Simulation summary

* fifth transition state in the aqueous cleavage of the Ge-O bond of Ge(OH)F2-OGe(OH)3 (a cluster model of GeO2) by water, 3 further explicit waters, in pure water, associative path; at this point: Ge-O breaks: B3LYP-D4/C-PCM Ge-O distance (bond to the leaving group) 2.779 Å, magnitude of the imaginary frequency 47 cm-1
* TS2 (aqueous Ge–O cleavage by HF2⁻, GeCl(OH)2-OGeH3 cluster model of GeO2), 3 further explicit waters, etchant at 1 mol/L, associative path; at this point: H transfer: B3LYP-D4/C-PCM Ge-O distance (bond to the leaving group) 1.917 Å, magnitude of the imaginary frequency 81 cm-1
* second intermediate in the aqueous cleavage of the Ge-O bond of Ge(OH)3-OH by HF with H3O⁺, 3 further explicit waters, etchant at 1 mol/L, its parts already together, associative path; at this point: adduct: B3LYP-D4/C-PCM Ge-O distance (bond to the leaving group) 1.795 Å, Ge-F distance (new bond) 1.833 Å, angle between the new bond and the bond to the leaving group 94 degrees
* first saddle point along the reaction coordinate for Ge–O cleavage by HF2⁻ in water (GeO2 modeled as a GeCl(OH)2-OGeH3 cluster), 3 further explicit waters, etchant at 1 mol/L, associative path; at this point: Ge-F forms: B3LYP-D4/C-PCM Ge-O distance (bond to the leaving group) 1.768 Å, magnitude of the imaginary frequency 93 cm-1, Ge-F distance (forming bond) 2.401 Å, angle between the forming bond and the bond to the leaving group 81 degrees
* the sixth transition state in the aqueous cleavage of the Ge-O bond of Ge(OH)2F-OGe(OH)3 (a cluster model of GeO2) by HF, 3 further explicit waters, etchant at 1 mol/L, associative path; at this point: Ge-O breaks: B3LYP-D4/C-PCM Ge-O distance (bond to the leaving group) 2.720 Å, magnitude of the imaginary frequency 37 cm-1
* first transition state of Ge-O bond breaking in the aqueous etching of GeO2 by HCl (modeled with the Ge(OGeH3)(OH)2-OGeH3 cluster), 3 further explicit waters, etchant at 1 mol/L, its parts already together, associative path; at this point: Ge-Cl forms and H transfer: B3LYP-D4/C-PCM Ge-O distance (bond to the leaving group) 1.871 Å, magnitude of the imaginary frequency 422 cm-1, Ge-Cl distance (forming bond) 2.486 Å, angle between the forming bond and the bond to the leaving group 176 degrees
* gaseous Ge(OEt), name: ethoxogermanium: ωB97X-D3(BJ) Ge-O distance 1.773 Å
* first reaction intermediate formed when the H2PO4⁻ ion cleaves the Ge-O bond of Ge(OH)3-OGe(OH)3 (a model cluster for GeO2) in aqueous solution, 3 further explicit waters, etchant at 1 mol/L, associative path; at this point: adduct: B3LYP-D4/C-PCM Ge-O distance (bond to the leaving group) 1.804 Å